First-principles data

- N,H-codoped polar orthorhombic HfO2 (Pca2_1) with N on 3.12% and H on 3.12% of the anion sites, stress-free Hf32O60N2H2 supercell, uniform polarization switching through the Pbcm phase, oxygen passing through the cation planes: r2SCAN+rVV10 transition-state volume per cation 32.52 Å³, calculated energy band gap (at the transition state) 4.35 eV
- polar orthorhombic (Pca21) HfO2 with La on 6.25% of the cation sites and compensating vacancies on 1.56% of the O sites, (111) layer under equibiaxial strain of +2%, one Hf30La2O63 special quasi-random cell, domain-wall-free polarization reversal through the tetragonal phase: r2SCAN+rVV10 (remark: the tetragonal structure is distorted) transition-state volume per cation 34.36 Å³, calculated energy band gap (at the transition state) 3.88 eV
- HfO2 in the polar orthorhombic Pca2_1 structure with S substituted on 3.12% of the anion sites, unstrained Hf32O62S2 supercell: r2SCAN+rVV10 volume per cation 33.63 Å³, average polar anion displacement relative to the fluorite structure 0.321 angstrom
- polar orthorhombic (Pca21) HfO2 with Gd on 6.25% of the cation sites and compensating vacancies on 1.56% of the O sites, clamped to the polar phase's (001) plane at -3% biaxial strain, in its own lowest orientation, one quasi-random Hf30Gd2O63 cell: r2SCAN+rVV10 volume per cation 33.03 Å³, (σ_xx + σ_yy)/2 with z along the plane normal, tensile positive -5.2 GPa
- wurtzite GaN with 16.7% Sr and 16.7% Sn on the cation sublattice, unstressed, disorder represented by a single Ga32Sr8Sn8N48 quasirandom cell: r2SCAN+rVV10 volume per cation 26.50 Å³, axial ratio c/a 1.613, internal parameter u averaged over the cell 0.3804
- wurtzite AlN with 16.7% Zn and 16.7% Hf on the cation sublattice, (0001) film, ε_xx = ε_yy = +1%, single SQS cell (Al32Zn8Hf8N48), lowest unconstrained switching pathway found, 48 f.u. switched: r2SCAN+rVV10 transition-state volume per cation 22.81 Å³, c/a ratio at the transition state 1.541, calculated energy band gap (at the transition state) 2.25 eV